Calculated properties

* Ge (Fd-3m) with Zn on 3.12% of the Ge sites (1.4×10²¹ cm⁻³), periodic array of neutral dopants, at the undoped r2SCAN lattice, no spin-orbit coupling, conduction band edge taken at L: r²SCAN (remark: not checked against measurements; the mass is rough, as the band is strongly mixed) relative band velocity at E$_{F}$ (doped/undoped, with the dopant-array band-folding correction) 0.99
* Al$_{3}$Y (P6$_{3}$/mmc, no. 194), random substitution of yttrium by aluminum, c = 6.2/100 per lattice site, or 25% relative to Y sites only: PBEsol typical Y–Y nearest-neighbor distance 4.06 Å, typical nearest-neighbor distance from Y to Al 2.99 Å, typical Al–Al nearest-neighbor distance 2.76 Å
* MgO (Fm-3m), N on O's site, net spin 1 μB at charge 0 and 0 μB at charge -1: DD-r2SCAN (remark: such values missed their lab check) vertical emission energy for radiative electron capture at charge state 0 3.55 eV, vertical absorption energy for exciting an electron from the defect at charge -1 to the conduction band 6.31 eV, vertical photoluminescence energy for hole capture at charge -1 2.32 eV, E$_{abs}$ for hole photoemission to the valence band from q = 0 (vertical) 5.07 eV
* wurtzite AlN (P6$_{3}$mc, no. 186), magnesium–sulfur complex (Mg$_{Al}$–S$_{N}$), lowest-energy configuration for each charge state: r²SCAN (remark: one charge would lose its carrier to a band; not checked against measurements) (+/0) CTL above the VBM -0.10 eV, pressure coefficient of ε(+1/0) − E$_{V}$ -2 meV/GPa, ∂(E$_{CBM}$ − ε(+1/0))/∂P 44 meV/GPa